harmonic transition-state theory on optB88-vdW//rev-vdW-DF2 predicts that the reaction Ni(tmeda)Cl2* → Ni(CH3N(CH2)CH2CH2N(CH3)CH3)Cl2* + H* on Ni/Si-terminated NiSi(111) precovered with 2.6 H per nm² (1.54 nm² cell, tmeda: tetramethylethylenediamine) (remark: the same calculation in rev-vdW-DF2 missed its lab check on clean surfaces' barriers; an adsorbed state may be short-lived; only an estimate, as no saddle converged; may be too fast, as any rise to the separated fragments isn't counted) has a log10 k_fwd (s⁻¹) at 200 °C of -10.8, a log10 k_fwd (s⁻¹) at 300 °C of -6.5 and a log10 k_fwd (s⁻¹) at 400 °C of -3.5. harmonic transition-state theory on RPBE//rev-vdW-DF2 predicts that the decomposition of surface-bound HCHO to surface-bound CH2 and O on Ru(0001) with 2.9 coadsorbed CH2CHCH2 per nm² (surface cell area 1.02 nm²) has a log10 k_fwd (s⁻¹) at 200 °C of 5.4, a log10 k_fwd (s⁻¹) at 300 °C of 6.8, a log10 k_fwd (s⁻¹) at 400 °C of 7.8 and a log10 of the reverse rate constant in s⁻¹ at 300 °C, per site at unit coverages of -2.3. harmonic transition-state theory on rev-vdW-DF2 gives the reaction Ru(cyclo[C(CH2CH2)CHCHCHCH])* → Ru* + cyclo[C(CH2CH2)CHCHCHCH]* on Al/Ru-terminated RuAl(110) (remark: this method missed its lab check on barriers; the saddle has no imaginary mode on a rigid slab; a much lower path may exist; DFT didn't follow the whole path) a log10 k_fwd (s⁻¹) at 200 °C of -2.3, a log10 k_fwd (s⁻¹) at 300 °C of 0.4, a log10 k_fwd (s⁻¹) at 400 °C of 2.4 and a log10 of the reverse rate constant in s⁻¹ at 300 °C, per site at unit coverages of 6.0. harmonic transition-state theory on RPBE//rev-vdW-DF2 gives the surface reaction Rh(CH2CHCH2)2_ads → Rh(CH2CHCH2)(CH2CHCH)_ads + H_ads on single-crystal Rh(100) a log10 k_fwd (s⁻¹) at 200 °C of 9.3, a log10 k_fwd (s⁻¹) at 300 °C of 10.0, a log10 k_fwd (s⁻¹) at 400 °C of 10.5 and a log10 of the reverse rate constant in s⁻¹ at 300 °C, per site at unit coverages of 7.9. harmonic transition-state theory on RPBE//rev-vdW-DF2 predicts that the Zn(C2H5)2* → Zn(C2H5)* + C2H5* step on acac-precovered Ir(111) (3.1 acac nm⁻²) (1.61 nm² cell, acac: acetylacetonate) (remark: it may split as it lands; the layer has a lower arrangement that the search missed; the layer rearranges into a higher form than its reference, and a lower one may exist; the search may have missed a lower arrangement of the layer; getting through the layer probably has a higher barrier; may be too fast, as any rise to the separated fragments isn't counted; the reactant is unbound in this method, so this means little) has a log10 k_fwd (s⁻¹) at 200 °C of -12.7, a log10 k_fwd (s⁻¹) at 300 °C of -8.6 and a log10 k_fwd (s⁻¹) at 400 °C of -5.8. harmonic transition-state theory on rev-vdW-DF2 predicts that the reaction cyclo[CH(SiCl2)CHCHCHCH]* → cyclo[CH(SiCl)CHCHCHCH]* + Cl* on Mo/Si-terminated tetragonal MoSi2(110) (remark: this method missed its lab check on barriers) has a log10 k_fwd (s⁻¹) at 200 °C of 12.2, a log10 k_fwd (s⁻¹) at 300 °C of 12.3, a log10 k_fwd (s⁻¹) at 400 °C of 12.4 and a log10 of the reverse rate constant in s⁻¹ at 300 °C, per site at unit coverages of 11.6. harmonic transition-state theory on RPBE//rev-vdW-DF2 predicts that Pt(CH2CHCH2)2(ads) → Pt(CH2CHCH2)(CH2CHCH)(ads) + H(ads) on Si-terminated PtSi(011), axes b < a < c, at an I precoverage of 5.7 nm⁻² (surface cell area 1.58 nm²) (remark: the surface itself rearranges; the layer rearranges into a higher form than its reference, and a lower one may exist; an adsorbed state may be short-lived; only an estimate, as no saddle converged; may be too fast, as any rise to the separated fragments isn't counted; the reactant is unbound in this method, so this means little) has a log10 k_fwd (s⁻¹) at 200 °C of 3.3, a log10 k_fwd (s⁻¹) at 300 °C of 5.1 and a log10 k_fwd (s⁻¹) at 400 °C of 6.3. harmonic transition-state theory on optB88-vdW//rev-vdW-DF2 predicts that Co(CH2CHCH2)(CO)3(a) → Co(CH2CHCH2)(CO)2(a) + CO(a) on Si-terminated CoSi2(111) with 6.1 adsorbed CH2CHCH2 per nm² (surface cell area 1.49 nm²) (remark: the same calculation in rev-vdW-DF2 missed its lab check on clean surfaces' barriers; the surface itself rearranges; a lower path may have been missed; may be too fast, as any rise to the separated fragments isn't counted) has a log10 k_fwd (s⁻¹) at 200 °C of 1.7, a log10 k_fwd (s⁻¹) at 300 °C of 4.0, a log10 k_fwd (s⁻¹) at 400 °C of 5.6 and a log₁₀ of the reaction probability per gas-surface collision at 300 °C, without blocking by the layer of -8.0.